First-principles data

compound	symmetry	system	theory	result	measured
Ac2Sc4O8IBr	I4/mmm	-	DFT-PBEsol	enthalpy of formation -3.10 eV atom⁻¹	-
Hf3Sc3CoSb2	P-62m	-	PET-OMat-S (machine-learned potential)	modulus of rigidity (Hill average) 46.28 GPa; isotropic Young's modulus in the Voigt–Reuss–Hill (VRH) scheme 118.8 GPa; C11 153.8 GPa; C12 62.69 GPa; C13 69.63 GPa; C33 117.8 GPa	-
KYIn2Cl6	R3	ordering with R3 symmetry, 100% of pairs unlike	DFT-PBEsol	average volume per atom 31.6 Å3/atom	-
TaPdCuIn	F-43m	-	DFT-PBEsol	density of states within about 0.2 eV of the Fermi energy 0.491 states/eV per atom; average band velocity magnitude at E_F 4.397 10⁵ m/s; modulus of rigidity (Hill average) 38.93 GPa; isotropic Young's modulus in the Voigt–Reuss–Hill (VRH) scheme 108.8 GPa; C11 190.0 GPa; C12 170.8 GPa	-
La2Zr2O7	Fd-3m	(111) in-plane biaxial strain of +1.2%	DFT (r2SCAN)	CBM effective mass 1.09 m_0	-
In2AlP3	C2/m	-	hybrid DFT (HSE06)	density of states within about 0.2 eV of the Fermi energy 0.261 states/eV per atom	-
YMnRh2	Pmmm	-	PET-OMat-S (machine-learned potential)	average volume per atom 17.0 Å3/atom	-
Ge3PbC4	Pm	-	DFT (r2SCAN)	density of states within about 0.2 eV of the Fermi energy 0.257 states/eV per atom	-
C10H6As4Se4	Fmmm	-	HSE06+D3(BJ)	enthalpy of formation 0.39 eV atom⁻¹	-
Cu3AsS4	Pc	-	r2SCAN+D4	calculated bandgap 0.00 eV	Cu3AsS4 (phase not stated): band gap 1.24 eV (298 K)
SnZn4Te5	R-3m	-	PET-OMAD-S (machine-learned potential)	average volume per atom 24.1 Å3/atom	-
Tl2AsBi	I-42d	+2.4% biaxial strain in the (110) plane	PET-OMat-S (machine-learned potential)	energy difference ΔE with respect to the unstrained lattice 7.899 meV atom⁻¹; mean in-plane stress (negative in compression) 1.362 GPa	-